DFT results

formula & symmetry & method & remark & relative energy vs. Pmn21 ordering [meV per atom] \\
\hline
O$_{4}$TaY & Pmma & PET-OMAD-S (machine-learned potential) & - & 165.2 \\
GaLiS$_{2}$ & Fdd2 & LDA & doubtful: it includes the strain energy of another functional's geometry & -94.61 \\
ordered SnS$_{0.5}$Se$_{0.5}$ & Pmc2$_{1}$ & LDA & - & 1.740 \\
W2S3Se & Pmm2 & LDA & doubtful: it includes the strain energy of another functional's geometry & 1.437 \\
ordered GeS$_{0.5}$Se$_{0.5}$ & Cc & PW91 & doubtful: it includes the strain energy of another functional's geometry & -1.243 \\
ordered In$_{0.5}$Ga$_{0.5}$P & Aem2 & PW91 & doubtful: it includes the strain energy of another functional's geometry & -2.873 \\
N$_{4}$WZn$_{3}$ & Pm & PBEsol & - & 177.2 \\